Calculated properties

At the r2SCAN level, an O atom (bonded to 1 In and 2 Ga; 3.27 Å from the defect) at interstitial H (charge -1; as a hydroxyl; nearest metals Ga at 2.4 Å, Zn at 2.5 Å, In at 3.1 Å, Ga at 3.4 Å and Zn at 3.6 Å) in low-density a-InGaZnO4 (ρ = 5.53 g/cm³) (remark: not checked against measurements; a learned potential made the glass; metals trap two of the electrons, and in HSE06 such forms are almost never as stable as charge +1; includes a lasting rearrangement of the glass; without the cell's charged background, about 0.2 eV higher per unit of positive charge; with the core hole its sign may differ) shows an O 1s XPS binding energy shift (initial-state approximation) referenced to the mean of all O sites in the defect-free film of 0.30 eV and an initial-state O 1s core-level shift (CLS) from the same atom's binding energy in the pristine structure of 0.74 eV.